[r2SCAN+rVV10] AsGaIn≡As• near Al₂O₃ on As-terminated In₀.₅Ga₀.₅As(001), 1.4 Å into the In0.5Ga0.5As from interface 2, the lower As-terminated (001) face of In0.5Ga0.5As against Al2O3, total charge 0, reaction: As• + H2 → As-H + H (remark: one path at one site in one model; a route with other bond changes is lower; the released atom ends up bonded, not free; the end was held apart, and is no minimum; a doubtful saddle; no saddle lies above both ends; not checked against measurements): backward barrier = 0.00 eV
[HSE06 on r2SCAN geometries] amorphous InGaZnO_x (In/Ga/Zn molar ratio 2/1/1), nearest metal to an H on metal at interstitial H (charge -1) (remark: such values missed their lab check, which had only other elements; a learned potential made the glass; some sites include a lasting rearrangement of the glass; most sites probably have a lower form): average magnitude of C_Q = e²qQ/h for ¹¹⁵In over 10 sites where the species is In = 255 MHz, lower end of the range of ¹¹⁵In C_Q magnitudes at 10 indium sites = 154 MHz, ¹¹⁵In C_Q magnitude (max. of 10 In sites) = 416 MHz, 1σ dispersion in the magnitude of C_Q (e²qQ/h) for ¹¹⁵In over 10 indium sites = 77 MHz, size of the quadrupole coupling C_Q of ¹¹⁵In (mean over the 3 sites where it's bonded to 4 O and 1 H) = 270 MHz, size of the quadrupole coupling C_Q of ¹¹⁵In (mean over the 6 sites where it's bonded to 5 O and 1 H) = 256 MHz
[r²SCAN] 4H-silicon carbide (P6₃mc), rhodium on the silicon site, site 2b, first coordination shell 4 × C, average site–C distance 1.89 Å: distance between Rh and its nearest neighbor C in the +1 charge state = 1.98 Å, displacement of Rh from the lattice site in charge state +1 = 0.02 Å, distance between Rh and its nearest neighbor C in the 0 charge state = 2.01 Å, displacement of Rh from the lattice site in charge state 0 = 0.02 Å, distance between Rh and its nearest neighbor C in the -1 charge state = 2.02 Å, displacement of Rh from the lattice site in charge state -1 = 0.02 Å
[PBEsol on rescaled r2SCAN geometries] single H atom inserted into amorphous Ti₃₅Si₂₂N₄₃, averaged over structural models, ZPE neglected (remark: not checked against measurements; a learned potential made the glass): ΔE_sol per atom from H₂(g) at the lowest-energy site = -0.44 eV
[transition-state theory on r2SCAN+rVV10] amorphous Si3N4 with 4.3 NH2 and 4.3 NH per nm², SiHCl3 adsorbed, 1.16 nm² cell (remark: not checked against measurements; includes a surface proton's move; one patch of a glass that a learned potential made; the slab has a lower form): activation energy for molecular desorption from the Arrhenius equation at 250 °C = 0.81 eV, lg(A/s⁻¹) for desorption of the undissociated molecule, T = 250 °C = 18.0, log10(k_des/s⁻¹) for molecular desorption at 150 °C = 8.3, log10(k_des/s⁻¹) for molecular desorption at 250 °C = 10.2, log10(k_des/s⁻¹) for molecular desorption at 350 °C = 11.4, log10(k_des/s⁻¹) for molecular desorption at 450 °C = 12.3
[r2SCAN ΔSCF on r2SCAN+rVV10 geometries] clean monoclinic HfO₂(-111) slab, Si atom (in SiH3; bonded to 3 H, and to O of the surface) of reacted Si2H6 (split into SiH3 (on O) and SiH3 (on Hf)), surface coverage 0.76 nm⁻² (remark: its lab check passed, but had no case like this; other products may be lower): binding energy E_b of the silicon 2p3/2 level with respect to the vacuum level of the surface without adsorbates (calibrated to one measured line) = 106.94 eV
[transition-state theory on ωB97M-V//r2SCAN+rVV10] a-SiO₂ (4.1 OH/nm²), reaction [C4H7O2]* + MoO2Cl2 → Cl* + [C4H7O2]MoO2Cl at a full inhibitor layer of butanoic acid (bound by nPrCOOH + OH* → C4H7O2* + H2O; 3.4 per nm²), less one molecule per cell,, A = 1.45 nm², P = 10 Pa (remark: not checked against measurements; from a constrained structure, not a true saddle; one patch of a glass that a learned potential made; the slab has a lower form; with estimated vibrations): log10 of the rate constant from the adsorbed state in s⁻¹ at 400 °C = 1.2
[r²SCAN] Al3Sc (Pm-3m), Al-Sc divacancy (remark: not checked against measurements; a lower path may exist): migration volume ΔV_m = 4.4 Å³, Vineyard attempt frequency = 30 THz, absolute value of the saddle-point imaginary phonon frequency = 3.4 THz